W2Ag (Fmmm, #69); EAM (force field); bulk modulus 203 GPa
CuZnS2 (P-4m2, #115); PET-OMAD-S (machine-learned potential); bulk modulus 81 GPa
Mo3CP2 (R32, #155); PET-MAD-S 1.6 (machine-learned potential); bulk modulus 241 GPa
zincblende cuprous bromide; PBEsol; bulk modulus 54 GPa [experiment: bulk modulus 38.7 GPa]